{"formula": "α-Al4C4Si", "xc": "SevenNet-l3i5 (machine-learned potential)", "formation enthalpy [eV per atom]": -0.2}